Simulation summary

According to HSE06@PBE, InAlGa2O6 (space group R3) has a calculated bandgap energy of 3.94 eV. At the HSE06@PBE level, the (100) surface of Ga2AlAs3 (space group Imm2) (6.0 Å film) shows an ionisation energy of 5.55 eV. At the PET-OMAD-S (machine-learned potential) level, SrMgSe2 (space group P4/mmm) shows a Hill-averaged shear modulus G_H of 31.00 GPa, a polycrystalline Young's modulus (Hill) of 77.84 GPa, an elastic constant C11 of 92.73 GPa, an elastic constant C12 of 45.46 GPa, an elastic constant C13 of 21.10 GPa and an elastic constant C33 of 116.8 GPa. According to GGA-PBE, Pb substituting for Pt in Mo6IrPt (space group Pm-3) (1 in 4) has a substitution energy E_sub of 2.37 eV. According to GGA-PBEsol, SrPbRu2O6 (space group I-42m) has a magnetic moment per atom of 0.29 μB/atom. At the r²SCAN+D3(BJ) level, titanium at the hafnium position (Ti_Hf) in HfZrSe2Te2 (space group P-3m1) (substituted fraction x = 1/4) shows a substitution energy E_sub of 0.47 eV. According to r²SCAN, a neutral carbon vacancy (V_C) in Si3CGe2 (space group P3m1) (supercell of 24 atoms) has a density of states within about 0.4 eV of the Fermi energy of 0.171 states/eV per atom. At the PET-OMat-S (machine-learned potential) level, Y2Sc3AlIn2N8 (space group Pmm2) shows a formation energy of -1.17 eV per atom. At the GGA-PBEsol level, the (110) facet of Al2PAs (space group Pmn21) (13.6-Å-thick slab) shows an ionisation energy of 5.50 eV. According to GGA-PBEsol, a neutral nitrogen vacancy (V_N) (next to 4 In and 2 Sc) in Sc3In2N5 (space group C2/m) (30-atom supercell, referenced to the pure elements) (remark: doubtful: it includes the strain energy of another functional's geometry) has an E_form of 2.36 eV. According to PET-MAD-S 1.6 (machine-learned potential), the (010) surface of Ta3NbC4 (space group C2/m) (6.3 Å film) has a specific surface energy of 3.49 J/m2. According to GGA-PBEsol, the (100) surface of LaSi2TaO8 (space group I-4m2) (10.3 Å film) has a mean nearest-neighbour (NN) spacing of 1.732 angstrom, a separation of the film's two opposite outermost atomic planes of 9.248 angstrom and a shortest interatomic distance d_min of 1.592 angstrom. According to GGA-PBE, Ga4SbAs3 (space group P-43m) has a mean atomic volume of 25.3 A^3/atom. At the GGA-PBEsol level, the (10-11) surface of BaGe3 (space group P63/mmc) (3.8 Å film) shows a mean nearest-neighbour (NN) spacing of 2.717 angstrom, a separation of the film's two opposite outermost atomic planes of 2.616 angstrom and a shortest interatomic distance d_min of 2.539 angstrom. According to GGA-PBEsol, Ce2LaO3 (space group P-3m1) has a cell parameter a of 3.512 angstrom and a unit-cell edge length c of 8.641 angstrom. According to PBE0@PBE, GeSiO4 (space group P-421m) has a calculated minimum direct band gap of 6.044 eV. According to RPBE, TaNbO5 (space group Pmn21) (remark: doubtful: it includes the strain energy of another functional's geometry) has a formation energy of -2.61 eV per atom. At the GGA-PBEsol level, the (010) surface of PtPd2Ni3Si3 (space group Amm2) (10.5 Å film) shows a specific surface energy of 2.01 J/m2. At the rev-vdW-DF2 level, Bi substituting for Se in Ga2TeSe (space group R3m) (under -1.2% of biaxial strain in the (0001) plane (on the ordered crystal's own axes), 1 in 7) shows a cell parameter a of 3.913 angstrom, a unit-cell edge length c of 24.64 angstrom, a ⟨d_NN⟩ (dopant site, 3-fold coordination) of 2.710 angstrom and a lattice volume change on a per-atom basis of -0.699 %. According to HSE06@PBE, the (11-20) surface of CuPt-ordered GaAlAs2 (space group R3m) (8.0 Å film) has an ionisation energy of 5.52 eV. According to PET-MAD-S 1.6 (machine-learned potential), the (11-20) facet of Ga2Al3As5 (space group Cm) (6.0-Å-thick slab) has a specific surface energy of 0.83 J/m2. According to PBE0@PBE, the (11-20) facet of LaLuO3 (space group P3m1) (5.6-Å-thick slab) has an ionisation energy of 5.83 eV. According to HSE06+D4, the (11-20) facet of Hg2ZnS2Se (space group P3m1) (4.2-Å-thick slab) has a calculated minimum direct band gap of 2.413 eV. According to MACE-MPA-0 (machine-learned potential), SnGeSi2O8 (space group C2) has a Hill-averaged shear modulus G_H of 24.59 GPa, a polycrystalline Young's modulus (Hill) of 50.40 GPa, a maximum phonon frequency at Γ (simulation cell) of 1042 cm⁻¹ and a SnSiO4–GeSiO4 mixing energy (C2221 endmembers as reference) of -0.806 meV atom⁻¹.